Simulation summary

Q: What does rev-vdW-DF2 give for the dissociation of adsorbed SiCl2F into adsorbed SiCl2 and F on the Co/Si-terminated CoSi2(110) surface?
A: The F-Si distance in the transition state (breaking bond) is 2.36 Å, the magnitude of the transition state's imaginary frequency (rigid slab) is 93 cm-1, the net Bader charge on the adsorbate in the transition state is -0.59 e and the zero-point correction to the forward barrier is -0.02 eV.